DFT results

compound & system & functional & result \\
\hline
a 6-atom Ta cluster on monolayer MoS2 & lowest flat-lying form & r²SCAN+rVV10 & shortest Ta-Ta distance within the cluster 2.84 Å; shortest distance to a surface S atom 2.30 Å; net Bader charge on the cluster 5.19 e; net Hirshfeld spin moment on the cluster 0.0 μB; adhesion energy against the free cluster frozen in this shape (positive if bound) 13.53 eV \\
clean TiN (100) facet & reaction MoCl5 → MoCl4* + Cl* at a full inhibitor layer of benzotriazole (bound by benzotriazole → C6H4N3* + ½ H2; 5.0 per nm²), less one molecule per cell,, A = 1.78 nm² per cell & r²SCAN+rVV10 & reacting Mo-Cl distance at the transition state 3.51 Å; reacting Cl-Ti distance at the transition state 2.68 Å \\